According to ωB97M-V with measured sublimation enthalpies, conversion of one W(CO)₆(g) with 6 H₂O(g) to W(s), releasing 6 CO₂(g) and 6 H₂(g) (remark: this method missed its lab check) has a heat of reaction at 298 K (ΔH) of -0.19 eV. According to optB88-vdW on rev-vdW-DF2 geometries, an ordered monolayer of the carboxylic acid C7H6O2 (R-COOH → RCOO* + H*, R = phenyl, H* on a surface anion) on clean wz-ZnO(10-10) surface (remark: not checked against measurements; a small difference, which magnifies errors) has a differential reaction energy per molecule from 2.39 to 2.98 molecules/nm² (negative = favorable) of -3.2 eV and a differential reaction energy per molecule from 2.98 to 3.98 molecules/nm² (negative = favorable) of -1.8 eV. At the r2SCAN level, a C dopant on an Al site in Al7 Ga1 N8 in Cm, No. 8 (an ordered alloy, on the 4b site with 4 N neighbours at a mean 1.89 Å) shows a number of unpaired spins in charge state -2 of 1 and a number of unpaired spins in charge state -3 of 0.0. At the r²SCAN+rVV10 level, a gain peak (mostly the symmetric Si-H stretch of SiH3 bonded to Ge) in the infrared difference spectrum (after less before, reacting groups only, field normal to the surface, 20 cm-1 line width) of the step Si2H6(g) → SiH3* + SiH3* (at neighbouring atoms of two dimers in one row (bare Ge and bare Ge)) on Si(001)-(2×1):H surface (termination intact outside the sites involved) (2.4 nm² cell) (remark: not checked against measurements; the product may have lower forms) shows an IR intensity gain per cell, expressed as a single line of equal peak height of 38 km/mol.